Computed values

1. HfTa3Al2C2 (space group P3m1): r2SCAN+rVV10 (remark: doubtful: it includes the strain energy of another functional's geometry) formation energy -0.67 eV/atom
2. InAuI<sub>4</sub> (space group R-3m, no. 166): r2SCAN meta-GGA (remark: doubtful: it includes the strain energy of another functional's geometry) formation energy -0.36 eV/atom